## Sc4Bi3Te (space group Cmmm)
PET-OMat-S (machine-learned potential) results
bulk modulus: 58 GPa

## HgZn2Co3Zr3 (space group Amm2), (001) biaxial strain, ε∥ = -4.5%, ε⊥ = 0
PBEsol results
magnetization M: 0.02 μ_B/atom

## NiCo2Fe2 (space group R3m)
TPSS results
near-Fermi-level density of states (DOS, window half-width ≈ 0.2 eV): 0.896 states/eV per atom
electron spin polarization in an energy window around EF: -52.66 %
largest on-site spin moment: 2.476 μ_B

## HgPb3SSe3 (space group Pm)
M06-HF results
calculated bandgap energy: 5.60 eV

## zinc-blende BeS (space group F-43m), -2% biaxial strain in the (001) plane
PBEsol+D3(BJ) results
V/N: 13.6 Å³ per atom

## La4SnAsTe2 (space group P2/m)
HSE06 results
bulk modulus: 57 GPa

## Hf3SSeTe4 (space group P3m1), (0001) in-plane biaxial strain of -1.6%
HSE06+D3(BJ) results
calculated bandgap energy: 0.00 eV

## ordered RbK0.25Na0.25Li0.5Te (space group I-42m)
WC results
me*: 0.23 m₀